compound	symmetry	system	method	remark	p-orbital spin population in the atom's PAW sphere [electrons]
theta-Al2O3	-	hafnium–gallium complex (Hf_Al–Ga_Al), charge 0, spin 1/2, on the Al site with 4 O at a mean 1.77 Å and the Al site with 6 O at a mean 1.93 Å, about C1 symmetry, nucleus: O with 1 Al at 1.79 Å, 1 Ga at 1.87 Å and 1 Hf at 2.02 Å, 2.02 Å from the atom with the most spin	HSE06 hybrid DFT	this charge is never the stable one	0.061
monoclinic ZrO2	P21/c, no. 14	ruthenium-for-zirconium substitution (Ru_Zr), charge +1, spin 3/2, about C1 symmetry, nucleus: O with 1 Ru at 1.87 Å and 2 Zr at 2.15 to 2.23 Å, 1.87 Å from the atom with the most spin	HSE06 hybrid DFT	-	0.155
sinoite (Si2N2O)	-	oxygen–aluminum complex (O_N–Al_Si), charge +1, spin 1/2, about C1 symmetry, nucleus: O with 2 Si at 1.60 to 1.64 Å, 2.65 Å from the atom with the most spin	HSE06 hybrid DFT	-	0.024
ferroelectric orthorhombic HfO2	-	strontium–fluorine complex (Sr_Hf–F_O), charge 0, spin 1/2, on the O site with 3 Hf at a mean 2.10 Å, about C1 symmetry, nucleus: O with 1 O at 2.07 Å, 2 Hf at 2.08 Å and 1 Sr at 2.33 Å, with the most spin	HSE06 hybrid DFT	this charge is never the stable one; the electron may be partly the host's own	0.510
HfZrO4	Pc	Sc on Hf's site next to Sc on Hf's site, polar orthorhombic phase, Hf and Zr in alternate (001) planes, charge -1, spin 1/2, about C1 symmetry, nucleus: O with 2 Zr at 2.04 to 2.14 Å and 1 Hf at 2.15 Å, 2.77 Å from the atom with the most spin	HSE06 hybrid DFT	this charge is never the stable one	0.022
alpha-quartz SiO2	-	copper–hafnium complex (Cu_i–Hf_Si), charge +2, spin 1/2, about C1 symmetry, nucleus: O with 1 Si at 1.67 Å, 1 Cu at 1.89 Å and 1 Hf at 2.02 Å, 1.89 Å from the atom with the most spin	HSE06 hybrid DFT	-	0.053
zircon-type HfSiO4	-	yttrium–fluorine complex (Y_Hf–F_O), charge +1, spin 1/2, about Cs symmetry, nucleus: O with 1 Si at 1.69 Å, 1 Hf at 2.27 Å and 1 Y at 2.45 Å, with the most spin	HSE06 hybrid DFT	-	0.576
β-Ga2O3	-	tin–carbon complex (Sn_Ga–C_O), charge 0, spin 1/2, on the Ga site with 6 O at a mean 2.00 Å and the O site with 3 Ga at a mean 1.87 Å, about Cs symmetry, nucleus: O with 3 Ga at 1.86 to 1.95 Å, 2.99 Å from the atom with the most spin, mean of 2 alike	HSE06 hybrid DFT	this charge is never the stable one	0.010